Q: What does PBE0-D3(BJ) give for the gas-phase reaction SeMeF → SeMe + F?
A: The Se-F distance to the leaving ligand in the reactant is 1.761 Å, the total Wiberg-Mayer bond order to the leaving ligand is 0.74, the relaxed force constant of the bond that breaks is 399 N/m, the Bader charge on the leaving ligand in the reactant is -0.63 e and the electronic dissociation energy to unrelaxed fragments is 348 kJ/mol.

Q: What does PBE0-D3(BJ) give for the gas-phase reaction SeFCl → SeCl + F?
A: The Se-F distance to the leaving ligand in the reactant is 1.743 Å, the total Wiberg-Mayer bond order to the leaving ligand is 0.75, the relaxed force constant of the bond that breaks is 414 N/m, the Bader charge on the leaving ligand in the reactant is -0.60 e and the electronic dissociation energy to unrelaxed fragments is 334 kJ/mol.